With r2SCAN ΔSCF on r2SCAN+rVV10 geometries, we obtain for an O atom (in C4H10AlO4; bonded to C and O) of the adsorbed product of the step O-AlMe(OiPr)* + O3 → O-AlMe(OCMe2-OOOH)* (earlier: AlMe2(OiPr) monomer binds at O-H and loses Me as CH4) on (101) face of alpha-cristobalite SiO2 carrying 4.9 hydroxyls per square nanometre as single silanols (adsorbed at an areal density of 0.61/nm²) (remark: not checked against measurements; the product may have lower forms) a core-level O 1s binding-energy shift (relative to O bonded to O in gaseous O3) of -3.06 eV, an initial-state part of the O 1s shift (relative to O bonded to O in gaseous O3) of -1.33 eV and a final-state (screening) part of the O 1s shift (relative to O bonded to O in gaseous O3) of -1.73 eV.
With ωB97M-V//ωB97X-D3(BJ), we obtain for gaseous WF4(OMe2) (name: (dimethyl ether)tetrafluorotungsten) (remark: not checked against measurements) an adiabatic ionization energy of 7.23 eV.
With ωB97X-D3(BJ), we obtain for gas-phase abstraction from Ga(C2H5)3 by atomic hydrogen to form Ga(C2H4)(C2H5)2 and H2 an activation entropy at 298 K and 1 bar (from separated reactants, doublet path) of -102.1 J/(mol K) and a zero-point contribution to the activation enthalpy (from separated reactants, doublet path) of -1.1 kJ/mol.
Calculations on an isolated neutral Se–Br atom pair (lowest electronic state obtained, classical binary collision, repulsive part of the potential only, energy in the centre-of-mass frame) with scalar-relativistic LDA (remark: not checked against measurements) yield a momentum-transfer cross section (at 100 eV) of 4.30 Å², a momentum-transfer cross section (at 300 eV) of 2.63 Å², a momentum-transfer cross section (at 1000 eV) of 1.43 Å² and a momentum-transfer cross section (at 3000 eV) of 0.748 Å².
With r2SCAN, we obtain for a Zn atom (neighbours O at 1.92, 1.98, 2.01 and 2.04 Å; H at 1.70 Å; nearest metal Ga at 3.03 Å; 1.7 Å from the defect) at interstitial H (charge 0; as H on metal; nearest metals Zn at 1.7 Å, In at 2.0 Å, Zn at 2.8 Å, Zn at 2.9 Å and Zn at 3.0 Å) in a-In–Ga–Zn–O with cation ratio In:Ga:Zn = 2:1:3 (remark: a learned potential made the glass; the structure isn't a minimum in HSE06; this form is never the stable one in HSE06) a net s spin on the atom (in its PAW sphere) of -0.013 electrons, a net p spin on the atom (in its PAW sphere) of -0.006 electrons and a net d spin on the atom (in its PAW sphere) of 0.083 electrons.
Calculations on the aqueous conversion of [Sn(CH3N5)(OH)(H2O)2]⁺ (distorted seesaw, singlet, ligand bound by 1 ring N, protonated at ring N) to [Sn(CH2N5)(H2O)4]⁺ (square pyramidal, singlet, ligand bound by 1 ring N) (balanced by liquid water; ligand, in any protonation state: 5-aminotetrazolate) with ωB97M-V/SMD//B3LYP-D4 with no outer waters (remark: not checked against measurements) yield a standard Gibbs energy change at 25 °C of 31.2 kJ/mol.
Calculations on a Si atom (bonded to 1 H at 1.47 Å and 3 O at 1.61 to 1.64 Å; 3.6 Å into the amorphous SiO2 from the interface) in a stack of SiO2 on the (001) surface of Si0.75Ge0.25 constrained in plane to the silicon lattice with r2SCAN ΔSCF on HSE06 geometries (remark: atoms' shifts narrowly missed their lab check; one small model of the interface; the alloy is an ordered stand-in; the frozen core made Si's shifts 12% too large in test molecules; includes this model's interface dipole) yield a core-level Si 2p binding-energy shift (relative to the mean line inside the Si0.75Ge0.25) of 3.75 eV.
Calculations on the reaction Ru(tmm)(CO)3 → Ru(tmm)(CO)2* + CO* (Ru(tmm)(CO)3 = tricarbonyl(trimethylenemethane)ruthenium) at a full inhibitor layer of bis(dimethylamino)dimethylsilane (bound by SiMe2(NMe2)2 → SiC6H17N2* + ½ H2; 1.9 per nm²) on bare Ru(0001) surface (simulation cell cross-section 1.57 nm²) with rev-vdW-DF2//r2SCAN+rVV10 (remark: not checked against measurements; the inhibitors move aside, over an unknown barrier; the top may be a constrained point on the way into the layer) yield a transition-state energy (relative to the separated reactants) of 1.05 eV and a shift of the transition-state energy by the inhibitor (inhibited less uninhibited surface, each at its best site) of 4.38 eV.
With rev-vdW-DF2 on r2SCAN+rVV10 geometries, we obtain for the reaction Si-H + H2 → Si-H + H2 of one molecule with one Si-H bond in hydrogenated amorphous SiCN with 39 atomic percent hydrogen (simulated as Si36N22C28H54) (single typical site, bond length 1.48 Å, target Si coordination: 1 H, 1 N, 2 C, leaving H coordination: 1 Si) (remark: not checked against measurements; the glass is a bond-switching model) an energy of the molecule beside the bond before it reacts (relative to the free gas and the empty glass) of -0.15 eV.
Calculations on Zn on Ga's site in free-standing monolayer GaSe with r2SCAN+rVV10 yield a most stable charge with Fermi level in mid gap of -1 e.
With PBEsol on HSE06 geometries, we obtain for a C_i center in elemental silicon (charge -1, spin 1/2, about Cs symmetry, nucleus: Si with 1 C at 1.80 Å and 3 Si at 2.33 to 2.44 Å, 3.02 Å from the atom with the most spin) a net spin on the atom (in its Voronoi cell) of 0.015 electrons.
With r2SCAN+rVV10, we obtain for AlCl3 adsorbed on fluorinated anatase TiO2(001), with 4.7 terminal F per nm² (not dissociated, surface concentration 0.78E14 cm-2) (remark: the real surface's reconstruction is left out) a shortest bond from adsorbate Cl to surface Ti of 2.42 Å, a shortest bond from adsorbate Al to surface F of 1.79 Å and a largest change in Al-Cl bond length on adsorption of 0.323 Å.
With LDA on rescaled PBEsol geometries, we obtain for a (901) slab of molybdenum [Im-3m] (stepped surface with (100) terraces, unreconstructed) (remark: not checked against measurements) a surface energy of 3.69 J/m2. As measured, Mo (Im-3m) has a mean surface energy of 1.96 J/m² (at melting point).
Calculations on dissociation of adsorbed SiH2Br into SiHBr* and H* on Si-terminated Mo3Si(110) with harmonic transition-state theory on RPBE//rev-vdW-DF2 yield a log10 of the forward rate constant in s⁻¹ (200 °C) of 8.1, a log10 of the forward rate constant in s⁻¹ (300 °C) of 9.0, a log10 of the forward rate constant in s⁻¹ (400 °C) of 9.6 and a log10 of the backward rate constant in s⁻¹ (300 °C, per site at unit coverages) of 10.2.
Calculations on the aqueous cleavage of the Si-C bond of Si(OSiH3)3-CH3 (a cluster model of a low-k organosilicate) by HF with H3O⁺ (3 further explicit waters, etchant at 1 mol/L, its parts already together, associative path) with ωB97M-V/SMD//B3LYP-D4 (remark: this method missed its lab check) yield a Gibbs energy barrier at 25 °C (largest rise from the reactants or any minimum reached first) of 174.1 kJ/mol and a log10 of the Eyring rate per bond in s⁻¹ (25 °C, 1 mol/L of preassociated etchant) of -17.7.
Calculations on interstitial Cl in ceria (CeO2) [Fm-3m] with r2SCAN with HSE06 band edges (remark: a lower state may be missing; such peaks were too low in GaN) yield an emission peak if radiative (electron capture at charge 0) of 1.77 eV.